formula	symmetry	system	method	remark	result
monoclinic ZnCu2SiS3Te	Cc, no. 9	-	vdW-DF2	-	calculated E_g 0.33 eV
cubic InZr3N	Pm-3m, no. 221	uniaxial strain ∥ [001]: -2%	DFT (r2SCAN)	-	applied uniaxial stress (σ > 0 for tension) 0.034 GPa
orthorhombic Co3PtSi8	Cmmm, no. 65	-	SevenNet-0 (machine-learned potential)	-	B_0 149 GPa
trigonal ordered CaI1.5Br0.5	P-3m1, no. 164	-	r2SCAN-L	-	E_form -1.69 eV/atom
tetragonal Hg2ZrSb	I-4m2, no. 119	-	DFT (PBEsol)	-	cell volume per atom 21.7 Å3/atom
orthorhombic PbLi2GeS3Se	Cmm2, no. 35	Cm ordering, 44% unlike pairs	DFT (r2SCAN)	-	E_form -0.94 eV/atom
TaPtSe3Te	Cm	+1% biaxial strain in the (100) plane	r2SCAN+D3(BJ)	-	cell volume per atom 23.8 Å3/atom
SnGe2STe2	P-3m1	at 1 GPa	DFT (r2SCAN)	doubtful	density of states N(E) averaged over approximately E_F ± 0.2 eV 0.048 states/eV per atom
orthorhombic Co5MoWTa	Amm2, no. 38	-	PET-OMat-S (machine-learned potential)	-	E_form -0.03 eV/atom
tetragonal uranium nitride chloride (UNCl)	P4/nmm, no. 129	-	PBEsol+U	-	highest spin moment of any atom 2.000 Bohr magnetons
cubic AgCo2S4	Fd-3m, no. 227	-	SevenNet-0 (machine-learned potential)	without LO-TO splitting	highest phonon wavenumber at q = 0 (without LO–TO splitting) 435 cm^-1
trigonal VNbS2Se2	P-3m1, no. 164	magnetic moments reversed on every other (0001) plane	rVV10+SOC	-	density of states N(E) averaged over approximately E_F ± 0.4 eV 0.625 states/eV per atom; highest spin moment of any atom 0.788 Bohr magnetons; highest atom-resolved orbital moment m_L in absolute value 0.010 Bohr magnetons; energy relative to the solution obtained from ferromagnetic initial spins -3.86 meV per V atom